First-principles data

Calculations on Pb(OH)3⁺ → Pb(OH)2⁺ + OH (gas phase) with ωB97M-V//ωB97X-D3(BJ) (remark: not checked against measurements) yield a ΔE_diss(0 K) of 1.69 eV.
With ωB97M-V//ωB97X-D3(BJ), we obtain for anion dissociation (AsF2Br⁻ → AsFBr + F⁻, gas phase) (remark: not checked against measurements) a ΔE_diss(0 K) of 2.77 eV.
Calculations on loss of neutral NH2 from SnH3(NH2)⁻ to form SnH3⁻ in the gas phase with ωB97M-V//ωB97X-D3(BJ) (remark: not checked against measurements; the ion is at best metastable) yield a ΔE_diss(0 K) of 0.93 eV.
With ωB97M-V//ωB97X-D3(BJ), we obtain for the gas-phase dissociation AsCl2(OEt)⁻ → AsCl(OEt) + Cl⁻ (remark: not checked against measurements) a ΔE_diss(0 K) of 1.16 eV.
Calculations on the reaction NH2Br⁺(g) → NH2(g) + Br⁺(g) with ωB97M-V//ωB97X-D3(BJ) (remark: not checked against measurements) yield a ΔE_diss(0 K) of 4.49 eV.
With ωB97M-V//ωB97X-D3(BJ), we obtain for the gas-phase dissociation TeCl(SH)⁺ → Te(SH)⁺ + Cl (remark: not checked against measurements; a ground state's spin is unsure) a ΔE_diss(0 K) of 2.52 eV.
With ωB97M-V//ωB97X-D3(BJ), we obtain for the gas-phase dissociation MgCl(OSiMe3)⁺ → MgCl⁺ + OSiMe3 (remark: not checked against measurements) a ΔE_diss(0 K) of 3.62 eV.
With ωB97M-V//ωB97X-D3(BJ), we obtain for the gas-phase dissociation CuCl(C2H4)⁺ → CuCl⁺ + C2H4 (remark: not checked against measurements; unsure, as CCSD(T) disagrees; the double hybrid and the other functionals disagree) a ΔE_diss(0 K) of 2.17 eV.
Calculations on InF(NH2)⁺ → InF⁺ + NH2 (gas phase) with ωB97M-V//ωB97X-D3(BJ) (remark: not checked against measurements) yield a ΔE_diss(0 K) of 3.09 eV.
Calculations on the gas-phase dissociation RuCpEt(CO)2⁻ → RuEt(CO)2 + Cp⁻ with ωB97M-V//ωB97X-D3(BJ) (remark: not checked against measurements) yield a ΔE_diss(0 K) of 2.05 eV.
Calculations on the gas-phase dissociation GeH2(tBu)⁺ → GeH2 + tBu⁺ with ωB97M-V//ωB97X-D3(BJ) (remark: not checked against measurements) yield a ΔE_diss(0 K) of 1.40 eV.
With ωB97M-V//ωB97X-D3(BJ), we obtain for the gas-phase dissociation GaCl(NEt2)⁺ → GaCl⁺ + NEt2 (remark: not checked against measurements; the ion is at best metastable) a ΔE_diss(0 K) of 3.96 eV.
With ωB97M-V//ωB97X-D3(BJ), we obtain for the gas-phase dissociation BMe(AsH3)⁻ → B(AsH3) + CH3⁻ (remark: not checked against measurements; the ion is at best metastable) a ΔE_diss(0 K) of 3.82 eV.
With ωB97M-V//ωB97X-D3(BJ), we obtain for the gas-phase dissociation Mo(NtBu)(NH2)⁻ → Mo(NtBu)⁻ + NH2 (remark: not checked against measurements) a ΔE_diss(0 K) of 4.08 eV.
Calculations on the gas-phase dissociation MgCp(NCO)⁺ → MgCp⁺ + NCO with ωB97M-V//ωB97X-D3(BJ) (remark: not checked against measurements) yield a ΔE_diss(0 K) of 2.48 eV.
Calculations on the gas-phase dissociation BMeI⁺ → BMe + I⁺ with ωB97M-V//ωB97X-D3(BJ) (remark: not checked against measurements) yield a ΔE_diss(0 K) of 6.19 eV.
With ωB97M-V//ωB97X-D3(BJ), we obtain for the reaction WI2⁺(g) → WI(g) + I⁺(g) (remark: not checked against measurements; includes a large, rough spin-orbit shift) a ΔE_diss(0 K) of 5.60 eV.
Calculations on the reaction CH2ClI⁺(g) → CH2I⁺(g) + Cl(g) with ωB97M-V//ωB97X-D3(BJ) (remark: not checked against measurements) yield a ΔE_diss(0 K) of 2.08 eV.
Calculations on the ReOF2⁻ + O dissociation channel of isolated ReO2F2⁻ with ωB97M-V//ωB97X-D3(BJ) (remark: not checked against measurements; a ground state's spin is unsure) yield a ΔE_diss(0 K) of 6.52 eV.
Calculations on the gas-phase dissociation GeMeCl⁻ → GeCl⁻ + CH3 with ωB97M-V//ωB97X-D3(BJ) (remark: not checked against measurements) yield a ΔE_diss(0 K) of 2.46 eV.
With ωB97M-V//ωB97X-D3(BJ), we obtain for the reaction CHFBr⁺(g) → CHF(g) + Br⁺(g) (remark: not checked against measurements) a ΔE_diss(0 K) of 6.12 eV.
Calculations on the gas-phase dissociation BMe2(OH2)⁻ (in loosely held pieces) → BMe(OH2) + CH3⁻ with ωB97M-V//ωB97X-D3(BJ) (remark: not checked against measurements; a ligand is only loosely held, with no true bond) yield a ΔE_diss(0 K) of 3.61 eV.
With ωB97M-V//ωB97X-D3(BJ), we obtain for the gas-phase dissociation Si(OH)(OtBu)2⁺ → Si(OH)(OtBu)⁺ + OtBu (remark: not checked against measurements) a ΔE_diss(0 K) of 5.63 eV.
With ωB97M-V//ωB97X-D3(BJ), we obtain for the gas-phase dissociation Ti(NHMe)(OMe)3⁺ → Ti(NHMe)(OMe)2⁺ + OCH3 (remark: not checked against measurements) a ΔE_diss(0 K) of 2.85 eV.
Calculations on anion dissociation (AsHF⁻ → AsF + H⁻, gas phase) with ωB97M-V//ωB97X-D3(BJ) (remark: not checked against measurements) yield a ΔE_diss(0 K) of 3.23 eV.
With ωB97M-V//ωB97X-D3(BJ), we obtain for the gas-phase dissociation GeF(OH)2⁺ → Ge(OH)2⁺ + F (remark: not checked against measurements) a ΔE_diss(0 K) of 4.33 eV.
With ωB97M-V//ωB97X-D3(BJ), we obtain for loss of neutral NH2 from GeF(NH2)3⁻ to form GeF(NH2)2⁻ in the gas phase (remark: not checked against measurements; the ion is at best metastable) a ΔE_diss(0 K) of 1.14 eV.
With ωB97M-V//ωB97X-D3(BJ), we obtain for the gas-phase dissociation Ir(NMe2)⁺ → Ir + NMe2⁺ (remark: not checked against measurements; a ground state's spin is unsure; the ion is taken intact, though it has a lower isomer) a ΔE_diss(0 K) of 4.28 eV.
Calculations on the gas-phase dissociation Ir(acac)⁺ → Ir + acac⁺ (rearranged) (acac: acetylacetonato) with ωB97M-V//ωB97X-D3(BJ) (remark: not checked against measurements; includes a large, rough spin-orbit shift) yield a ΔE_diss(0 K) of 4.64 eV.
With ωB97M-V//ωB97X-D3(BJ), we obtain for the gas-phase dissociation Pt(CO)2(NCMe)⁺ → Pt(CO)2 + MeCN⁺ (NCMe: acetonitrile) (remark: not checked against measurements) a ΔE_diss(0 K) of 5.13 eV.
Calculations on the gas-phase dissociation SiBrI⁻ → SiBr + I⁻ with ωB97M-V//ωB97X-D3(BJ) (remark: not checked against measurements) yield a ΔE_diss(0 K) of 1.49 eV.
Calculations on the gas-phase dissociation Cu(nacnac)(PH3)⁺ → Cu(nacnac)⁺ + PH3 (nacnac: N,N'-dimethyl-2,4-pentanediiminato) with ωB97M-V//ωB97X-D3(BJ) (remark: not checked against measurements) yield a ΔE_diss(0 K) of 1.43 eV.